First-principles data

Compound; Symmetry; Case; Method; Remark; Result
Hg2Cd2S3Te; Pm; copper substituting for mercury (next to 3 S and 1 Te), site fraction 1/8; GGA-PBEsol; -; theoretical gap between filled and empty levels 0.000 eV
ordered Hf0.8Ti0.2S2; P-3m1; neutral sulfur-site vacancy (site 2 of 5), supercell of 45 atoms; r2SCAN+D3(BJ)-ATM; -; theoretical gap between filled and empty levels 0.032 eV
Hf2BaO5; C2/m; phosphorus substituting for oxygen (site 5 of 8), site fraction 1/30; DD-RSH-CAM; -; "theoretical gap between filled and empty levels 2.820 eV; net spin moment of the cell 1 μB; largest spin moment on one atom 0.503 μB"
MgAg2SnSe4; I-4; Pb substituting for Sn, 1 in 4; HSE; -; theoretical gap between filled and empty levels 0.928 eV
Ga2InTeSe2; P3m1; neutral gallium-site vacancy (next to 1 In and 3 Se), supercell of 48 atoms; DSH; -; "theoretical gap between filled and empty levels 0.176 eV; largest spin moment on one atom 0.085 μB"
PtS; P42/mmc; Ag substituting for Pt, 1 in 16; WC; -; theoretical gap between filled and empty levels 0.000 eV
Al4VO7; Cmcm; tantalum substituting for vanadium, site fraction 1/4; HSE; -; "theoretical gap between filled and empty levels 1.276 eV; net spin moment of the cell 12 μB; largest spin moment on one atom 2.442 μB"
BeGeSb2; I-42d; lead substituting for germanium, site fraction 1/10; r²SCAN; -; theoretical gap between filled and empty levels 0.118 eV
Mn3Cs2Te4; Ibam; -; GGA-PBEsol; "not the ground state; doubtful: it relaxed to a cell whose proportions differ from the given one's by over 8%"; theoretical gap between filled and empty levels 0.000 eV
perovskite CrScO3; -; neutral chromium-site vacancy, supercell of 40 atoms; HSE; not the ground state; "theoretical gap between filled and empty levels 1.265 eV; net spin moment of the cell 18 μB; largest spin moment on one atom 2.592 μB"
AuCaAs; P63mc; neutral gold-site vacancy, supercell of 24 atoms; r²SCAN; -; theoretical gap between filled and empty levels 0.000 eV
SbS; P-3m1; -; optB88-vdW; -; theoretical gap between filled and empty levels 0.000 eV
In4Te2SeS; R3m; Cl substituting for Te (site 2 of 2), 1 in 8; LDA; -; theoretical gap between filled and empty levels 0.000 eV
Sn2SrAs2; R-3m; -; GGA-PBEsol; -; theoretical gap between filled and empty levels 0.000 eV
InBiSb6Te12; P1; tin substituting for antimony (site 4 of 6), site fraction 1/12; HSE06+D3(BJ); -; theoretical gap between filled and empty levels 0.000 eV
InGa3TeSe3; P1; As substituting for Se (site 6 of 6), 1 in 12; LDA; -; theoretical gap between filled and empty levels 0.000 eV
BiAgCaSr; F-43m; -; r2SCAN+rVV10; -; theoretical gap between filled and empty levels 0.094 eV
VY2O5; C2/c; -; HISS; -; "theoretical gap between filled and empty levels 4.038 eV; largest spin moment on one atom 0.784 μB"
eulytite (Bi4Si3O12); -; cobalt substituting for silicon, site fraction 1/6; evGW0@r2SCAN; -; theoretical gap between filled and empty levels 3.630 eV
AlGa3N2P2; Amm2; -; SCAN+rVV10; -; theoretical gap between filled and empty levels 0.000 eV
CoBaNaH6; F-43m; yttrium substituting for barium, site fraction 1/4; DD-r2SCANH; -; theoretical gap between filled and empty levels 0.000 eV
pyrite-type PdN2; -; -; HSE; -; theoretical gap between filled and empty levels 0.174 eV
Cu3PS4; Pmn21; Sb substituting for S (site 2 of 3), 12.5% Sb; LDA; -; theoretical gap between filled and empty levels 0.000 eV
In6PAs2Sb3; P1; tin substituting for indium (site 5 of 6), site fraction 1/12; HSE; -; theoretical gap between filled and empty levels 0.000 eV